Simulation summary

1. triclinic (H3O)Na3(SO4)2·H2O [P1], no spin: DFT-r2SCAN formation energy -1.53 eV/atom
2. cubic MnPdAs [F-43m]: DFT-r2SCAN formation energy -0.40 eV/atom
3. La3Zn11 [Immm]: DFT-r2SCAN formation energy -0.35 eV/atom
4. cubic LiZnSb [F-43m]: DFT-PBE formation energy -0.36 eV/atom
5. tetragonal KCr2F5 [P4/mmm]: r2SCAN+U+rVV10 formation energy -2.80 eV/atom
6. K3CuF5 [P-1]: DFT-r2SCAN formation energy -2.61 eV/atom
7. monoclinic NiRe2O6 [P2_1/c]: DFT-r2SCAN formation energy -1.58 eV/atom
8. rhombohedral LiReN2 [R3m]: DFT-r2SCAN formation energy -0.66 eV/atom